First-principles data

CuAu-type In₀.₅Ga₀.₅As, Sn–H complex (Sn_In–Hᵢ), In and Ga in alternate (001) planes (the real alloy is mostly random), charge 0, atom: As with 2 Ga at 2.48 to 2.50 Å, 1 Sn at 2.61 Å and 1 In at 2.64 Å, 2.6 Å from the defect | PBEsol ΔSCF on r2SCAN geometries (remark: such values missed their lab check; one k-point can split like atoms by about 0.3 eV) | core-level As 3d binding-energy shift (relative to the perfect crystal): 0.10 eV
B3 aluminum arsenide, Te–H complex (Te_As–Hᵢ), charge 0, atom: As with 4 Al at 2.43 to 2.46 Å, 3.0 Å from the defect | HSE06 ΔSCF on r2SCAN geometries (remark: such values missed their lab check; one k-point can split like atoms by about 0.3 eV) | core-level As 3d binding-energy shift (relative to the perfect crystal): -0.13 eV
zinc-blende gallium arsenide [No. 216], Be–Ga complex (Be_Ga–Ga_As), charge +1, atom: As with 1 Be at 2.22 Å and 3 Ga at 2.47 to 2.52 Å, 2.2 Å from the defect | r2SCAN ΔSCF (remark: such values missed their lab check; the ground state's spin is unsure; one k-point can split like atoms by about 0.3 eV) | core-level As 3d binding-energy shift (relative to the perfect crystal): 0.10 eV | initial-state part of the As 3d shift (relative to the perfect crystal): 0.14 eV | final-state (screening) part of the As 3d shift (relative to the perfect crystal): -0.04 eV
zinc-blende CdTe [F-43m], As on Te's site next to In on Cd's site, charge 0, atom: As with 1 In at 2.59 Å and 3 Cd at 2.62 to 2.63 Å, part of the defect | PBEsol ΔSCF on r2SCAN geometries (remark: such values missed their lab check) | core-level As 3d binding-energy shift (relative to As on Te's site at charge -1): 0.59 eV
c-boron arsenide, Bi dopant on a B site, charge +2, atom: As with 3 B at 2.05 Å and 1 Bi at 2.51 Å, 2.5 Å from the defect | r2SCAN ΔSCF (remark: such values missed their lab check; one k-point can split like atoms by about 0.3 eV) | core-level As 3d binding-energy shift (relative to the perfect crystal): 1.17 eV | initial-state part of the As 3d shift (relative to the perfect crystal): 1.36 eV | final-state (screening) part of the As 3d shift (relative to the perfect crystal): -0.19 eV
Al₂O₃ on In₀.₅Ga₀.₅As(001) with As termination, As atom (bonded to 1 As at 2.44 Å, 1 Al at 2.46 Å, 1 Ga at 2.60 Å and 1 In at 2.70 Å; 4.3 Å from the defect's centre; 1.2 Å into the In0.5Ga0.5As from the interface) at a regular As-As bond with added 2 H (charge +2; 1.1 Å into the In0.5Ga0.5As from the interface) in a stack | PBEsol ΔSCF on HSE06 geometries (remark: atoms' shifts narrowly missed their lab check; one small model of the interface; the alloy is an ordered stand-in; atoms move off their sites) | core-level As 3d binding-energy shift (relative to the mean line inside the In0.5Ga0.5As without the defect): 0.79 eV | initial-state part of the As 3d shift (relative to the mean line inside the In0.5Ga0.5As without the defect): 0.70 eV | final-state (screening) part of the As 3d shift (relative to the mean line inside the In0.5Ga0.5As without the defect): 0.09 eV
HfO₂ layer on the (110) surface of GaAs, As atom (bonded to 3 Ga at 2.42 to 2.46 Å; 0.0 Å from the defect's centre; 0.7 Å into the GaAs from the interface) at an As dangling bond (backed by three Ga) (charge -1; 0.7 Å into the GaAs from the interface) in a stack | HSE06 ΔSCF (remark: atoms' shifts narrowly missed their lab check; one small model of the interface) | core-level As 3d binding-energy shift (relative to the mean line inside the GaAs without the defect): -0.77 eV